HSEsol predicts that a neutral nickel antisite on the arsenic site in As2Ni4Y (P42/mnm) (supercell of 28 atoms) has a density of states N(E) averaged over approximately E_F ± 0.4 eV of 0.499 states/eV per atom.

r2SCAN gives Li substituting for Au in Au2AgIn2Sn (P-4m2) (1 in 8) a density of states N(E) averaged over approximately E_F ± 0.4 eV of 0.343 states/eV per atom.

HISS predicts that a neutral vacancy on the vanadium sublattice (site 1 of 7) in V15W (Cmmm) (supercell of 32 atoms) has a density of states N(E) averaged over approximately E_F ± 0.4 eV of 1.101 states/eV per atom.

r2SCAN gives hafnium on the copper site in Heusler AlCu2Ti (1/16 substitution) a density of states N(E) averaged over approximately E_F ± 0.4 eV of 0.509 states/eV per atom.

TASK predicts that Al2FeZr6 (P-62m) has a density of states N(E) averaged over approximately E_F ± 0.4 eV of 0.877 states/eV per atom.

r2SCAN predicts that a neutral Cu-on-Mg antisite in MgAu3Cu (C2/c) (30-atom cell) has a density of states N(E) averaged over approximately E_F ± 0.4 eV of 0.282 states/eV per atom.

r2SCAN+rVV10 gives a neutral vacancy on the platinum sublattice (site 3 of 5) in HfMn3Pt12 (P4/mmm) (supercell of 32 atoms) a density of states N(E) averaged over approximately E_F ± 0.4 eV of 0.660 states/eV per atom, a spin polarization near the Fermi level of 14.61 %, a total spin moment per cell of 27.27 Bohr magnetons and a maximum spin magnetic moment on a single atom of 4.205 Bohr magnetons.

r2SCAN gives As substituting for Sn in Ag2La4HgSn (Pmmm) (1 in 4) a density of states N(E) averaged over approximately E_F ± 0.4 eV of 0.895 states/eV per atom.

rMS-RPBEl gives rhodium on the cobalt site in Co3Si (P63/mmc) (1/18 substitution) a density of states N(E) averaged over approximately E_F ± 0.4 eV of 0.942 states/eV per atom.

LDA gives Pb substituting for Nb in 1T-NbSe2 (P-3m1) (25% Pb) a density of states N(E) averaged over approximately E_F ± 0.4 eV of 0.414 states/eV per atom.

WC gives Co4IrTi (F-43m) a density of states N(E) averaged over approximately E_F ± 0.4 eV of 1.274 states/eV per atom, a spin polarization near the Fermi level of -50.17 % and a maximum spin magnetic moment on a single atom of 1.466 Bohr magnetons.

r2SCAN+SOC gives cadmium on the zinc site in AsCuZn (F-43m) (1/8 substitution) a density of states N(E) averaged over approximately E_F ± 0.4 eV of 0.222 states/eV per atom.

optB88-vdW gives Ag substituting for Nb (site 3 of 3) in BaNb7O9 (P4/mmm) (14.3% Ag) a density of states N(E) averaged over approximately E_F ± 0.4 eV of 0.306 states/eV per atom.

rVV10 gives bromine on the sulfur site in Cu2O4S2Sb2Y (I4/mmm) (1/8 substitution) a density of states N(E) averaged over approximately E_F ± 0.4 eV of 0.269 states/eV per atom.

r2SCAN+D3(BJ) predicts that a neutral vacancy on the sulfur sublattice (next to 2 Mo and 1 Zr) in MoS8WZr2 (Pmm2) (supercell of 24 atoms) has a density of states N(E) averaged over approximately E_F ± 0.4 eV of 0.452 states/eV per atom.

HSE06 predicts that a neutral vacancy on the copper sublattice in Cu2NbZr3 (P4/mmm) (supercell of 24 atoms) has a density of states N(E) averaged over approximately E_F ± 0.4 eV of 0.966 states/eV per atom.